Calculated properties

[r2SCAN+rVV10] PtTeS in C2/m, monoclinic: reflectance at a wavelength of 450 nm = 56 %, reflectance at a wavelength of 550 nm = 52 %, reflectance at a wavelength of 633 nm = 51 %, reflectance at a wavelength of 650 nm = 51 %
[r²SCAN] AgInGa11 in C2/m, monoclinic: reflectance at a wavelength of 450 nm = 86 %, reflectance at a wavelength of 550 nm = 86 %, reflectance at a wavelength of 633 nm = 86 %, reflectance at a wavelength of 650 nm = 86 %
[r²SCAN] Th2FeB10 in Pbam: reflectance at a wavelength of 450 nm = 38 %, reflectance at a wavelength of 550 nm = 40 %, reflectance at a wavelength of 633 nm = 38 %, reflectance at a wavelength of 650 nm = 38 %
[r²SCAN] Y2Ni3 in Immm, orthorhombic: reflectance at a wavelength of 450 nm = 55 %, reflectance at a wavelength of 550 nm = 58 %, reflectance at a wavelength of 633 nm = 59 %, reflectance at a wavelength of 650 nm = 59 %
[r²SCAN] AgCo4Se8 in F-43m, cubic: reflectance at a wavelength of 450 nm = 44 %, reflectance at a wavelength of 550 nm = 43 %, reflectance at a wavelength of 633 nm = 42 %, reflectance at a wavelength of 650 nm = 41 %
[r²SCAN] LuNi2B2 in C2/c: reflectance at a wavelength of 450 nm = 45 %, reflectance at a wavelength of 550 nm = 52 %, reflectance at a wavelength of 633 nm = 53 %, reflectance at a wavelength of 650 nm = 54 %
[r2SCAN+rVV10] PdPtTe3 in R-3m, rhombohedral: reflectance at a wavelength of 450 nm = 59 %, reflectance at a wavelength of 550 nm = 68 %, reflectance at a wavelength of 633 nm = 68 %, reflectance at a wavelength of 650 nm = 67 %
[r²SCAN] VW8Mo4 in R-3m, rhombohedral: reflectance at a wavelength of 450 nm = 54 %, reflectance at a wavelength of 550 nm = 56 %, reflectance at a wavelength of 633 nm = 58 %, reflectance at a wavelength of 650 nm = 59 %
[r²SCAN] Mg2ZnIn2 in Amm2, orthorhombic: reflectance at a wavelength of 450 nm = 85 %, reflectance at a wavelength of 550 nm = 85 %, reflectance at a wavelength of 633 nm = 82 %, reflectance at a wavelength of 650 nm = 81 %
[r²SCAN] Sc3ZrZn4 in P4/mmm: reflectance at a wavelength of 450 nm = 48 %, reflectance at a wavelength of 550 nm = 51 %, reflectance at a wavelength of 633 nm = 51 %, reflectance at a wavelength of 650 nm = 51 %
[r²SCAN] CaYZn in I4mm, tetragonal: reflectance at a wavelength of 450 nm = 53 %, reflectance at a wavelength of 550 nm = 60 %, reflectance at a wavelength of 633 nm = 54 %, reflectance at a wavelength of 650 nm = 57 %
[r²SCAN] ZrGa6Al in Cmmm, orthorhombic: reflectance at a wavelength of 450 nm = 71 %, reflectance at a wavelength of 550 nm = 71 %, reflectance at a wavelength of 633 nm = 71 %, reflectance at a wavelength of 650 nm = 71 %